DFT results

| Compound | Symmetry | Functional | Remark | Formation energy [eV atom⁻¹] | lab value |
|---|---|---|---|---|---|
| CrC6O6 | Pnma | RPBE | it relaxed far from the starting structure | -0.79 | - |
| D8₈ Mn5Si3 | - | MACE-MPA-0 (a learned potential that was trained on PBE), at its own relaxed structure and not DFT's | - | -0.37 | formation enthalpy = -242 kJ/mol (298 K) |